Simulation summary

NaBaTaReO6 in F-43m, (100) surface
functional: r2SCAN
surface energy per unit area: 1.3 J/m²

B₂Co₃ in Pmmn
functional: r2SCAN
formation energy: -0.2 eV/atom

F₄MgSr in Cmc2₁
functional: r2SCAN
formation energy: -4.0 eV/atom

Cd₃IrO₆ in R3
functional: r2SCAN
density: 8.16 g/cm³
E_hull (compound itself excluded from the hull): 36 meV atom⁻¹
energy of cohesion: 3.78 eV/atom

Al₂IrRh in P4/mmm, (103) surface
functional: r2SCAN
E_vac − EF: 4.5 eV

Ir₂MoO₇ in Cmc2₁
functional: r2SCAN+rVV10
density: 8.83 g/cm³
E_hull (compound itself excluded from the hull): 94 meV atom⁻¹
energy of cohesion: 5.45 eV/atom
total density of states (TDOS) at EF: 0.30 per eV per atom

Co2TiSi in P63/mmc
functional: r2SCAN
G-modulus: 105 GPa
modulus of elasticity in tension: 264 GPa

NbO₃Rb in Cc
functional: HSE06
computed smallest valence-to-conduction band separation at the same k-point: 5.01 eV

Ba6CeO8 in Fm-3m
functional: HSE06
formation energy: -2.8 eV/atom

Al₂C₃CaSi in Pnma
functional: r2SCAN
volume: 12 Å³ per atom

AuInMgSe₂ in P3m1
functional: r2SCAN+rVV10
formation energy: -0.6 eV/atom

Ce₂Cl₅F₂ in Cmmm
functional: a test of r2SCAN+U's magnetic order (no splitting calculated)
remark: not an altermagnet
mean altermagnetic spin-splitting energy calculated with the HSE06 hybrid functional: 0.000 eV